Computed values

At the PBE0 level, NaPF6 in F-43m shows a net spin moment of 0.00 Bohr magnetons per atom.
According to r2SCAN, YSnF7 in P21 has a theoretical Eg of 6.05 eV.
According to PBE, MnHf2O6 in P42/mnm has a ΔHf of -2.79 eV/atom.
According to r2SCAN, SrRuVO5 in C2/c has a largest local moment of 0.45 Bohr magnetons, a magnetic polarization J of 0.11 T, an abs((N_↑ − N_↓)/(N_↑ + N_↓)) at EF of 37 % and an energy gain of the FM state over the most stable alternative spin configuration of 14.1 meV per magnetic atom.
According to r2SCAN, Li2MgTi2O6 in C2/m has a V/N of 9.9 Å^3/atom.
At the r2SCANh level, Ca2RuH4 in Cmcm shows a net spin moment of 0.00 Bohr magnetons per atom.
According to r2SCAN+rVV10, ZrSeS2 in Pm has a ΔHf of -1.38 eV/atom.
At the r2SCAN+U level, NaGdTiGeO6 in P21 shows a ΔHf of -2.89 eV/atom.
According to r2SCAN, PdF2 in P-31m has a crystal density of 5.87 g/cm^3, an energy relative to competing phases of 19 meV/atom and a cohesive energy of the solid of 3.35 eV/atom. Experimentally, PdF2 (phase not stated) has a density of 5.8 g/cm³ (293 K) and a cohesive energy of 3.46 eV per atom (heats of formation).
At the HSE06 level, Rb2AgScF6 in Fm-3m shows a theoretical smallest direct gap of 5.48 eV.
According to DD-r2SCANH with spin-orbit coupling, Ra2SrMoO6 in R-3 has a theoretical Eg of 4.46 eV.
At the r2SCAN+rVV10 level, LaAgCdCl6 in P-3 shows a net spin moment of 0.00 Bohr magnetons per atom.